Computed values

We ran DFT (r2SCAN) on La2Mg3Pd2 (C2/m) and found that its ⟨V_Bader⟩(La) is 26.7 Å^3, its ⟨V_Bader⟩(Mg) is 12.1 Å^3 and its ⟨V_Bader⟩(Pd) is 38.8 Å^3.